Simulation summary

compound & space group & system & method & result \\
\hline
CeCoGa & C2/m, #12 & - & DFT (r2SCAN) & magnetic moment 0.0 μB/atom \\
LiInSnO₄ & P4₁22, #91 & (110) slab, against: water & r2SCAN+rVV10 & semilocal ionisation energy 6.44 eV; semilocal electron affinity 4.22 eV \\